Simulation summary

We ran r2SCANh on Cd2MnS3 (space group P63mc, No. 186) (on the lattice of Cd2ZnS3) and found that its largest spin moment on one atom is 4.486 μB.
We ran hybrid DFT (HSE06) on Mg4IrCu3 (space group P4/mmm) (remark: doubtful: it includes the strain energy of another functional's geometry) and found that its formation energy is -0.19 eV per atom.
When La2AgIn3 (space group P3m1, No. 156) (at 4.5 GPa) is calculated with AM05, the density of states within about 0.2 eV of the Fermi level is 0.488 states/eV per atom.
When Cd2Si (space group Fm-3m, No. 225) is calculated with vdW-DF-C09, the lowest optical phonon at the zone centre (negative if imaginary) is 115.5 cm⁻¹.
We ran DFT (r2SCAN) on Sr2ZrSnO6 (space group C2/m, No. 12) and found that its volume is 13.6 Å³ per atom.
We ran DFT (PBEsol) on BaCu2Bi2 (space group P4/nmm) and found that its lowest optical phonon at the zone centre (negative if imaginary) is -26.10 cm⁻¹.
When AuIn3P2Se2 (space group P-4m2, No. 115) is calculated with DFT-LDA (remark: without LO-TO splitting), the highest zone-center phonon is 323 cm⁻¹.
We ran DFT (r2SCAN) on ordered AlAs0.6Sb0.4 (space group Imm2, No. 44) (+1% biaxial strain in the (001) plane) and found that its volume is 25.6 Å³ per atom.